Calculated properties

CuCaP4O12 (C2/c), calculated at 300 K by r2SCAN meta-GGA → frequency ω at which the normalized cumulative κ_L of 100 nm grains reaches 50% 51 cm-1, frequency ω at which the normalized cumulative κ_L of 100 nm grains reaches 90% 235 cm-1
VMn2S4 (P-1), calculated at 300 K by r2SCAN meta-GGA → frequency ω at which the normalized cumulative κ_L of 100 nm grains reaches 50% 78 cm-1, frequency ω at which the normalized cumulative κ_L of 100 nm grains reaches 90% 169 cm-1
FeLa4OS6 (Cm), calculated at 600 K by r2SCAN meta-GGA → frequency ω at which the normalized cumulative κ_L of 100 nm grains reaches 50% 35 cm-1, frequency ω at which the normalized cumulative κ_L of 100 nm grains reaches 90% 160 cm-1
CaSr4Te5 (I4/mmm), calculated at 600 K by r²SCAN+rVV10 → frequency ω at which the normalized cumulative κ_L of 100 nm grains reaches 50% 62 cm-1, frequency ω at which the normalized cumulative κ_L of 100 nm grains reaches 90% 96 cm-1
YbNdS3 (Cmcm), calculated at 600 K by r2SCAN meta-GGA → frequency ω at which the normalized cumulative κ_L of 100 nm grains reaches 50% 60 cm-1, frequency ω at which the normalized cumulative κ_L of 100 nm grains reaches 90% 142 cm-1
InSb2S4Cl (C2/m), calculated at 300 K by r²SCAN+rVV10 → frequency ω at which the normalized cumulative κ_L of 100 nm grains reaches 50% 43 cm-1, frequency ω at which the normalized cumulative κ_L of 100 nm grains reaches 90% 127 cm-1
half-Heusler TiCoAs (F-43m), at 600 K by r2SCAN meta-GGA → frequency ω at which the normalized cumulative κ_L of 100 nm grains reaches 50% 146 cm-1, frequency ω at which the normalized cumulative κ_L of 100 nm grains reaches 90% 237 cm-1
CoSi3P3 (P21), calculated at 600 K by r2SCAN meta-GGA → frequency ω at which the normalized cumulative κ_L of 100 nm grains reaches 50% 120 cm-1, frequency ω at which the normalized cumulative κ_L of 100 nm grains reaches 90% 209 cm-1
KBe2BO3F2 (R32), calculated at 300 K by r2SCAN meta-GGA → frequency ω at which the normalized cumulative κ_L of 100 nm grains reaches 50% 335 cm-1, frequency ω at which the normalized cumulative κ_L of 100 nm grains reaches 90% 592 cm-1
CaAs2O6 (P-31m), calculated at 300 K by r2SCAN meta-GGA → frequency ω at which the normalized cumulative κ_L of 100 nm grains reaches 50% 127 cm-1, frequency ω at which the normalized cumulative κ_L of 100 nm grains reaches 90% 363 cm-1
CuCs2F4 (Cmce), calculated at 300 K by r2SCAN meta-GGA → frequency ω at which the normalized cumulative κ_L of 100 nm grains reaches 50% 35 cm-1, frequency ω at which the normalized cumulative κ_L of 100 nm grains reaches 90% 244 cm-1
Sr2Ca2P2O (I4/mmm), at 600 K by r2SCAN meta-GGA → frequency ω at which the normalized cumulative κ_L of 100 nm grains reaches 50% 73 cm-1, frequency ω at which the normalized cumulative κ_L of 100 nm grains reaches 90% 306 cm-1
SnP2Se3S3 (R3), calculated at 600 K by r²SCAN+rVV10 → frequency ω at which the normalized cumulative κ_L of 100 nm grains reaches 50% 38 cm-1, frequency ω at which the normalized cumulative κ_L of 100 nm grains reaches 90% 65 cm-1
CrB2F8 (C2/c), calculated at 300 K by r²SCAN+U → frequency ω at which the normalized cumulative κ_L of 100 nm grains reaches 50% 44 cm-1, frequency ω at which the normalized cumulative κ_L of 100 nm grains reaches 90% 386 cm-1
VMnO4 (Imma), calculated at 600 K by r²SCAN+U → frequency ω at which the normalized cumulative κ_L of 100 nm grains reaches 50% 127 cm-1, frequency ω at which the normalized cumulative κ_L of 100 nm grains reaches 90% 452 cm-1
MgScO(BO3) (Pnma), at 600 K by r2SCAN meta-GGA → frequency ω at which the normalized cumulative κ_L of 100 nm grains reaches 50% 126 cm-1, frequency ω at which the normalized cumulative κ_L of 100 nm grains reaches 90% 377 cm-1